At the DFT-r2SCAN level, Ti6CuC4 [#63] shows an electronic DOS at the Fermi energy of 0.37 per eV per atom. At the DFT-r2SCAN level, La2Pt4Si3Sb [P-4m2] shows a plasma frequency of 4.40 eV, a v_F,rms of 5.25 ×10⁵ m/s, a ρλ of 14.3 ×10⁻¹⁶ Ω m², a smallest principal plasma frequency of 3.06 eV, a plasma frequency along the direction where it is highest of 4.93 eV and a product of bulk resistivity and mean free path (ρ_0λ) along the optimal axis of 12.0 ×10⁻¹⁶ Ω m². According to DFT-r2SCAN, La4Ag3Ga [#123] has a width of the photon-energy range with hyperbolic dispersion of 0.00 eV and an average interband dielectric loss factor ε″ over the 800–2500 nm band of 36. At the DFT-r2SCAN level, La3Pd4Ga2 [C2/m] shows an elastic constant C46 of -2.8 GPa.